Simulation summary

According to r²SCAN+rVV10, Ba₂HgBr₆ (No. 14) has a mean atomic volume of 32.9 Å³ per atom.
According to r2SCAN, MgNi₆As₄ (No. 187) has a mean atomic volume of 13.3 Å³ per atom.
At the r2SCAN level, MgRh₂Al (No. 225) shows a mean atomic volume of 13.8 Å³ per atom.
At the r²SCAN+rVV10 level, Ba₂AgGaN (No. 11) shows a mean atomic volume of 27.1 Å³ per atom.
At the r2SCAN level, Zr2RhB6 (Pbam) shows a mean atomic volume of 9.8 Å³ per atom.
According to r2SCAN, ScTaSi₂O₈ (No. 119) has a mean atomic volume of 10.3 Å³ per atom.
According to r2SCAN, Tl₃Cu₂PdF₉ (No. 164) has a mean atomic volume of 14.3 Å³ per atom.
According to r2SCAN, TiRhPtCu (No. 216) has a mean atomic volume of 13.9 Å³ per atom.